InGaZnO4 with an amorphous structure, Zn atom (bonded to 5 O; 3.92 Å from the defect) at interstitial H (charge -1; as H on metal; nearest metals Zn at 1.8 Å, Ga at 1.8 Å, In at 2.1 Å, In at 2.7 Å and Zn at 3.1 Å) / HSE06 on r2SCAN geometries (remark: such values missed their lab check; a learned potential made the glass; usually not the lowest form at this charge) / nuclear quadrupole coupling constant C_Q of ⁶⁷Zn 29.0 MHz